Calculated properties

Crystal & Space group & Case & Method & Remark & IP [eV] \\
\hline
Ruddlesden-Popper barium orthoplumbate (001) surface & I4/mmm, No. 139 & film thickness 6.6 Å & HSE06@PBE & doubtful: the step to a band edge, which was taken from another method's bands, may not hold here & 4.70 \\